DFT results

| Compound | Space group | Case | Functional | Remark | Result |
|---|---|---|---|---|---|
| Na2LiTlCl6 | R3 | neutral missing Na atom (site 2 of 2), supercell size: 40 atoms | r2SCAN | - | total spin moment per cell 1 μB; largest on-site spin moment 0.064 μB |
| LiMnSb | P4/nmm | neutral Sb-on-Mn antisite defect, supercell size: 24 atoms | PBEsol+SOC | - | total spin moment per cell 3.998 μB; largest on-site spin moment 3.873 μB; maximum on-site orbital magnetic moment (absolute value) 0.042 μB |
| ZnN6 | P1 | neutral Cl interstitial, supercell size: 28 atoms | LDA | - | total spin moment per cell 0.999 μB; largest on-site spin moment 0.192 μB |
| GeF2 (germanium difluoride) | P212121 | substitutional Cu impurity at the Ge site, 1/8 substitution | r2SCAN+rVV10 | - | total spin moment per cell 1 μB; largest on-site spin moment 0.728 μB |
| murdochite-type Mg6MnO8 | - | neutral missing O atom (6-fold site), supercell size: 30 atoms | LDA | doubtful: the moment doesn't fit the electron count, so bands are partly filled on this k-mesh | total spin moment per cell 5.875 μB; largest on-site spin moment 2.555 μB |
| CdAl2SnO6 | R3 | neutral missing Al atom (site 1 of 2), supercell size: 40 atoms | TPSS | - | total spin moment per cell 2.999 μB; largest on-site spin moment 0.435 μB |
| Y2Sc5InN8 | R3m | neutral Y vacancy (site 2 of 2), 48-atom cell | r2SCAN | doubtful: the moment doesn't fit the electron count, so bands are partly filled on this k-mesh | total spin moment per cell 1.626 μB; largest on-site spin moment 0.316 μB |
| Mg2GeO4 | Fd-3m | Bi substituting for Ge, 1 in 8 | r2SCAN | - | total spin moment per cell 1 μB; largest on-site spin moment 0.181 μB |
| CaCu3Sn4O12 | Im-3 | N substituting for O, 1 in 24 | PBEsol | - | total spin moment per cell 5 μB; largest on-site spin moment 0.604 μB |
| RaSrHfSnO6 | F-43m | Nb substituting for Hf, 1 in 4 | HSE06 | - | total spin moment per cell 1 μB; largest on-site spin moment 0.757 μB |
| RbTlS | R3m | Ba substituting for Rb, 1 in 12 | WC | - | total spin moment per cell 1 μB; largest on-site spin moment 0.214 μB |
| 3R β-CuCNS | - | substitutional Ru impurity at the Cu site, 1/8 substitution | PBEsol | - | total spin moment per cell 3 μB; largest on-site spin moment 1.360 μB |
| LiNbO3-type magnesium titanate | - | substitutional Na impurity at the Mg site, 1/8 substitution | r2SCAN | - | total spin moment per cell 1 μB; largest on-site spin moment 0.132 μB |
| TlMnAlF6 | P312 | substitutional S impurity at the F site, 1/18 substitution | LDA | - | total spin moment per cell 14 μB; largest on-site spin moment 4.856 μB |
| Lu2GeSiO7 | Cm | neutral Lu vacancy, 33-atom cell | r2SCAN+rVV10 | - | total spin moment per cell 3 μB; largest on-site spin moment 0.600 μB |
| wurtzite gallium arsenide | - | substitutional Hf impurity at the Ga site, Hf doping level: 4.17% | HISS | doubtful | total spin moment per cell 1 μB; largest on-site spin moment 0.035 μB |
| ZrSn4S4Se6 | P3m1 | neutral missing Se atom (site 5 of 6), supercell size: 45 atoms | r2SCAN+D3(BJ) | doubtful: the moment doesn't fit the electron count, so bands are partly filled on this k-mesh | total spin moment per cell 1.75 μB; largest on-site spin moment 0.310 μB |
| 4H-zinc sulphide | P63mc | substitutional C impurity at the S site (site 1 of 2), 1/16 substitution | r2SCAN | doubtful: the moment doesn't fit the electron count, so bands are partly filled on this k-mesh | total spin moment per cell 1.722 μB; largest on-site spin moment 0.736 μB |
| RaB2SnO6 | R-3 | neutral B self-interstitial, supercell size: 40 atoms | r2SCAN | - | total spin moment per cell 1 μB; largest on-site spin moment 0.569 μB |
| Rb2MgCdF6 | P4/mmm | neutral missing Rb atom, supercell size: 40 atoms | B3LYP | doubtful | total spin moment per cell 1 μB |
| GeO | - | Al substituting for Ge in a sheet, 12.5% Al | r2SCAN | - | total spin moment per cell 1 μB; largest on-site spin moment 0.096 μB |
| YCoC | P42/mmc | substitutional O impurity at the C site, 1/8 substitution | HSEsol | doubtful | total spin moment per cell 13.39 μB |
| FeGe5N6O3 | P1 | long dopant–dopant distance | r2SCAN | - | total spin moment per cell 8 μB; largest on-site spin moment 3.104 μB; pair association energy (negative favors association) -0.072 eV |
| AgRhF4 | P21/c | substitutional Co impurity at the Rh site, 1/4 substitution | PBEsol | doubtful: the moment doesn't fit the electron count, so bands are partly filled on this k-mesh | total spin moment per cell 3.751 μB; largest on-site spin moment 2.794 μB |